Q: What does DFT (PBEsol) give for the (001) surface of CrCo2 (space group #63) (3.9 Å thick) (remark: doubtful)?
A: The vacuum work function is 5.0 eV.

Q: What does r²SCAN+D3(BJ)+SOC give for the (010) surface of La5Ag4 (space group #12) (4.0 Å thick)?
A: The vacuum work function is 2.7 eV.

Task: estimate the hybrid DFT (HSE06) result for the (11-20) surface of Ba2MgAu (space group #160) (19.0 Å thick).
Answer: vacuum work function 2.7 eV

Task: estimate the DFT (PBEsol) result for a (11-20) thin film of Ca2N (~7 Å thick, outermost Ca replaced by Sr).
Answer: vacuum work function 2.1 eV

Q: What does hybrid DFT (HSE06) give for the (010) surface of La3GaSi (space group #11) (9.7 Å thick)?
A: The vacuum work function is 3.2 eV.

Q: What does EV93 give for the (101) surface of Rh5Zn (space group #123) (10.5 Å thick)?
A: The vacuum work function is 4.0 eV.

Task: estimate the DFT (LDA) result for the (101) surface of Ti5Te4 (space group #87) (10.3 Å thick).
Answer: vacuum work function 3.8 eV

Q: What does DFT (r2SCAN) give for the (010) surface of Mg2Ir2Al (space group #71) (5.6 Å thick)?
A: The vacuum work function is 3.8 eV.

Task: estimate the DFT (PBEsol) result for the (110) surface of WRu3CoSi5 (space group #99) (8.2 Å thick) (remark: doubtful: the k-mesh, or the interpolation on it, may be too coarse).
Answer: vacuum work function 4.9 eV

Q: What does DFT (r2SCAN) give for the (100) surface of La2AuCu (space group #31) (9.3 Å thick)?
A: The vacuum work function is 3.1 eV.

Q: What does DFT (r2SCAN) give for the (100) surface of In2GaTe2Se (space group #44) (8.4 Å thick)?
A: The vacuum work function is 4.6 eV.

Task: estimate the DFT (r2SCAN) result for a (100) thin film of PdAu2Sn6 (approximately 10 Å thick, indexed in the ordered unit cell, with Ge on the outermost Sn sites).
Answer: vacuum work function 4.6 eV

Task: estimate the optPBE-vdW result for the (11-20) surface of AuPd2InSn2 (space group #164) (9.1 Å thick).
Answer: vacuum work function 4.7 eV

Q: What does hybrid DFT (HSE06) give for the (101) surface of Ca2Mg3La (space group #123) (11.1 Å thick)?
A: The vacuum work function is 3.0 eV.

Task: estimate the MS0 result for the (11-20) surface of Hf2NbMoC4 (space group #160) (8.0 Å thick).
Answer: vacuum work function 3.6 eV

Q: What does DFT (r2SCAN) give for the (110) surface of MnRhSb (space group #216) (6.4 Å thick)?
A: The vacuum work function is 4.4 eV.

Task: estimate the hybrid DFT (HSE06) result for the (110) surface of BaSr2In3 (space group #123) (8.6 Å thick).
Answer: vacuum work function 3.1 eV

Q: What does DFT (PBEsol) give for the (010) surface of CrAs2 (space group Cmc21) (11.3 Å film)?
A: The vacuum work function is 4.9 eV.

Q: What does hybrid DFT (HSE06) give for the (001) surface of Ni4Al (space group #74) (11.9 Å thick) (remark: doubtful: the cells may be in different spin or electronic states, so their differences needn't come from the stated change)?
A: The vacuum work function is 4.0 eV.

Q: What does r²SCAN+SOC give for the (11-20) surface of Ba2CaAu (space group #160) (6.7 Å thick)?
A: The vacuum work function is 2.5 eV.

Task: estimate the DFT (PBEsol) result for the (110) surface of Ru4Pt3 (space group #139) (7.6 Å thick).
Answer: vacuum work function 5.3 eV

Q: What does HSEsol give for the (110) surface of MgZrIrAl (space group #216) (6.8 Å thick)?
A: The vacuum work function is 3.9 eV.

Q: What does DFT (r2SCAN) give for a (110) film of Ba2SrZn (about 8 Å thick, with La for the outermost Ba)?
A: The vacuum work function is 2.7 eV.

Task: estimate the DFT (r2SCAN) result for the (11-20) surface of Ir3Co (space group P-6m2) (8.1 Å film) (remark: doubtful).
Answer: vacuum work function 4.8 eV